Simulation summary

alpha-quartz silica, Al on the Si site (Al_{Si}) by DD-RSH-CAM (remark: further charges may be stable) → emission width at 300 K (electron capture at charge 0) 1.01 eV